Simulation summary

DFT (PBEsol) predicts that the (10-10) surface of HfPdAs (P-62m) (17.2 Å film) has a work function Φ of 3.81 eV.
N12-SX predicts that the (110) surface plane of sodium peroxide (NaO) (Cmce) (6.4-Å-thick slab) (remark: doubtful: it includes the strain energy of another functional's geometry) has a surface formation energy of 0.59 J/m^2.